anatase TiO2 with 2 La for Ti and 1 W for Ti in 8 formula units, lowest arrangement found, stress-free, space group P1, the ideal anatase cell's axes a ≤ b, single domain at 0 K and fixed strain; DFT (PBEsol) (remark: the same calculation in r2SCAN+rVV10 missed its lab check; the anatase cell is probably only metastable; the anatase cell is partly reconstructed); lowest principal static permittivity: 14.4; middle principal static permittivity: 18.6; highest principal static permittivity: 25.8
MoS₂, PKA on the S sublattice, 2H polytype, bonded to 3 Mo, 150-atom cell at 0 K, at r2SCAN+rVV10's lattice, kicked along [-0.11 -0.89 1 -0.55], 104° from pointing at a bonded neighbour, on a line that passes 1.1 Å from the S atom 4.7 Å ahead; r²SCAN molecular dynamics (remark: not checked against measurements); energy stored in the relaxed damage (after a recoil of 14.3 eV): 6.69 eV
Pt [Fm3̄m], densely packed, square-faceted A step on the (111) facet, unreconstructed, one layer high, from the vicinal (223) surface with terraces 11.2 Å wide; DFT (PBEsol) (remark: the same calculation in r2SCAN+rVV10 missed its lab check); step formation energy per period: 378 meV; step formation energy per length: 136.5 meV/Å
amorphous oxide of In and Zn in the atomic ratio 5:1, O atom (bonded to 2 In and 2 Zn; 2.86 Å from the defect) at an O vacancy (charge +2; the missing O was bonded to 3 In; nearest metals In at 2.2 Å, In at 2.4 Å, In at 2.7 Å, Zn at 2.9 Å and In at 3.4 Å); DFT (r2SCAN) (remark: such values missed their lab check; a learned potential made the glass); quadrupole coupling C_Q of ¹⁷O: -4.22 MHz; field-gradient asymmetry η: 0.10
amorphous oxide of Ga and Zn in the atomic ratio 2:1, H atom (neighbours Zn at 1.72 Å (which has 3 O), Zn at 1.73 Å (3 O); nearest O at 2.65 and 2.85 Å) at interstitial H (charge -1; as H on metal; nearest metals Zn at 1.7 Å, Zn at 1.7 Å, Ga at 2.5 Å, Ga at 3.1 Å and Ga at 3.3 Å); DFT (r2SCAN) (remark: such values missed their lab check, which had only other elements; a learned potential made the glass; usually not the lowest form at this charge; includes a lasting rearrangement of the glass); quadrupole coupling C_Q of ²H: 0.050 MHz; field-gradient asymmetry η: 0.59
the reaction Ti(N(CH3)2)2Cl2* → Ti(N(CH3)2)Cl2* + N(CH3)2* on Al-terminated γ-TiAl(110) precovered with 7.3 Cl per nm², 1.37 nm² cell; r²SCAN+rVV10//rev-vdW-DF2 (remark: the same calculation in rev-vdW-DF2 missed its lab check on clean surfaces' barriers; the layer has a lower arrangement that the search missed; the surface itself rearranges; counts from the reactant's rearranged layer; the top may be too high, as its layer is in a higher form than the reactant's; the search may have missed a lower arrangement of the layer; may include a further rebuilding of the surface; the layer is metastable; the slab's lower magnetic state isn't used; it binds differently on the clean surface); energy of the transition state less that on the clean surface, both relative to the gas: 1.67 eV
quartz (SiO₂) [P3₂21], interstitial Na atom neighboring B at the Si position, charge +1, spin 1/2, about C1 symmetry, nucleus: Si with 4 O at 1.61 to 1.62 Å, 3.82 Å from the atom with the most spin; hybrid DFT (HSE06) (remark: not fully relaxed; the isotropic part lacks core polarization); principal ²⁹Si hyperfine value (smallest in size): 0.57 MHz; principal ²⁹Si hyperfine value (middle in size): 1.90 MHz; principal ²⁹Si hyperfine value (largest in size): 2.12 MHz
reaction PtCl₂(CO)₂(g) + Si₂Cl₆(g) → Pt(SiCl₃)Cl(CO)₂(g) + SiCl₄(g); transition-state theory with Eckart tunneling on ωB97M-V//ωB97X-D3(BJ) (remark: not checked against measurements); log10 of the rate constant in cm³ molecule⁻¹ s⁻¹ (100 °C, high-pressure limit): -42.5; log10 of the rate constant in cm³ molecule⁻¹ s⁻¹ (200 °C, high-pressure limit): -36.9; log10 of the rate constant in cm³ molecule⁻¹ s⁻¹ (300 °C, high-pressure limit): -33.2; log10 of the rate constant in cm³ molecule⁻¹ s⁻¹ (400 °C, high-pressure limit): -30.6
θ-Al₂O₃ [C2/m], interstitial H atom neighboring Si at the Al position, charge 0, C1 symmetry, local vibrational mode: the highest of 3, mainly a stretch of Si-H; DFT (r2SCAN); share of the mode's kinetic energy (on the defect's H): 0.98
monoclinic HfO₂ [P2₁/c], interstitial H atom neighboring Ca at the Hf position, net spin 1 μB at charge 0 and 0 μB at charge -1; DFT (r2SCAN) (remark: one charge is never the lowest (negative U); the host also self-traps holes; from an extrapolated curve; such barriers missed their lab check, and real ones can be far lower); classical capture barrier from the configuration-coordinate curves (hole capture at charge -1): 0.17 eV; Marcus capture barrier (hole capture at charge -1): 0.20 eV
amorphous oxide of In and Ga in the atomic ratio 1:2, Ga atom (neighbours O at 1.84, 1.86 and 1.88 Å; H at 1.59 Å; nearest metal Ga at 2.97 Å; 1.59 Å from the defect) at an O vacancy holding one H (charge +1; as H on metal; the missing O was bonded to 3 Ga; nearest metals Ga at 1.9 Å, Ga at 1.9 Å, Ga at 2.6 Å, In at 3.2 Å and Ga at 3.3 Å); LAK ΔSCF on r²SCAN geometries (remark: not checked against measurements; a learned potential made the glass; without the cell's charged background, about 0.2 eV higher per unit of positive charge); core-level Ga 2p binding-energy shift (relative to its element's mean in the defect-free film): -0.14 eV
gaseous ZnMe(CF3), name: methyl(trifluoromethyl)zinc; binary-encounter-Bethe (BEB) theory on G0W0 levels//ωB97X-D3(BJ) (remark: not checked against measurements); total electron-impact ionization cross section at 12 eV: 0.119 Å²; total electron-impact ionization cross section at 15 eV: 0.630 Å²; total electron-impact ionization cross section at 20 eV: 2.41 Å²; total electron-impact ionization cross section at 30 eV: 5.80 Å²; total electron-impact ionization cross section at 50 eV: 9.25 Å²; total electron-impact ionization cross section at 70 eV: 10.6 Å²